Task: estimate the MACE-MPA-0 (machine-learned potential) result for InB3SbAs3 [No. 6].
Answer: Debye temperature derived from elastic moduli 300.7 K

Task: estimate the vdW-DF-C09 result for KAgO2 [No. 47] (remark: without LO-TO splitting).
Answer: ω_max(Γ) 561 cm⁻¹

Q: What does MACE-MPA-0 (machine-learned potential) give for hexagonal Mn3Ge (-2.25% [0001] uniaxial strain)?
A: The energy difference ΔE with respect to the unstrained lattice is 4.384 meV atom⁻¹ and the uniaxial stress (+ tensile, − compressive) is -5.347 GPa.

Q: What does r2SCAN give for YInSc2Al2N6 [Cm]?
A: The hole eff. mass (directional harmonic avg.) is 0.587 m_e, the maximum zone-centre phonon frequency ω_max of the modelled cell is 689.2 cm⁻¹ and the energy of mixing ΔE_mix (reference states: YScAlN3 and InScAlN3, both in space group C2/m) is -0.510 meV atom⁻¹.

Task: estimate the HSE06 result for Mg2Si [Fm-3m] (-1% uniaxial strain along [111]).
Answer: theoretical lowest direct band-gap energy E_dir 2.540 eV, energy difference ΔE with respect to the unstrained lattice 0.785 meV atom⁻¹ and uniaxial stress (+ tensile, − compressive) -1.190 GPa
In the lab, unstrained Mg2Si (Fm-3m) shows a smallest direct gap of 2.17 eV.

Task: estimate the PBEsol result for LiCaCoH6 [F-43m] (-2% biaxial strain in the (110) plane) (remark: without LO-TO splitting).
Answer: ω_max(Γ) 1897 cm⁻¹

Q: What does PBEsol+DMFT give for Ta3W2Mo [No. 123]?
A: The max. long-lived d moment (PM state) is 0.091 μ_B, the maximum instantaneous local moment of a d shell is 1.727 μ_B and the quasiparticle mass enhancement 1/Z is 1.020.

Q: What does PBEsol give for Mg4HfSiO8 [F-43m]?
A: The formation energy from the elements is -2.9 eV/atom.

Task: estimate the HSE06 result for LiSePS [No. 6].
Answer: bulk modulus B0 31 GPa

Task: estimate the HSE06+D3(BJ) result for Cu2SbNS8 [No. 5].
Answer: theoretical lowest direct band-gap energy E_dir 1.746 eV, hole eff. mass (directional harmonic avg.) 1.210 m_e, polycrystalline shear modulus in the Voigt-Reuss-Hill approximation 9.27 GPa, VRH-averaged elastic modulus E 24.24 GPa and VRH Poisson's ratio 0.307

Q: What does MS1 give for Nb5Ir [No. 65]?
A: The electronic density of states near the Fermi level (within about 0.2 eV) is 0.558 states/eV per atom.

Task: estimate the HSE06 result for In2Ga4PAs5 [P3m1].
Answer: theoretical lowest direct band-gap energy E_dir 0.783 eV